r²SCAN gives ditantalum pentoxide (#12) (ε_biax = -2% in the (100) plane) a maximum first-shell bond length around tantalum of 2.102 angstrom and a strain component in the direction normal to (100) of 1.076 %.